Calculated properties

monoclinic hafnium(IV) oxide in P2_1/c, No. 14, complex of a substitutional S impurity at the O site and a Hf vacancy defect, charge -1, spin 1/2, on the O site with 3 Hf at a mean 2.08 Å, about C1 symmetry, nucleus: O with 3 Hf at 2.03 to 2.18 Å, 5.01 Å from the atom with the most spin | DD-PBE0 on HSE06 geometries (remark: this charge is never the stable one; the sign means little, as η is near 1) | ¹⁷O quadrupolar coupling constant CQ: 0.79 MHz
alpha-aluminum(III) oxide, W interstitial, charge +2, spin 1, about S6 symmetry, nucleus: O with 4 Al at 1.86 to 1.97 Å, 4.26 Å from the atom with the most spin, mean of 6 alike | r²SCAN on HSE06 geometries | ¹⁷O quadrupolar coupling constant CQ: 2.11 MHz | ∫(ρ↑ − ρ↓) dV over the atom's Voronoi cell: 0.002 electrons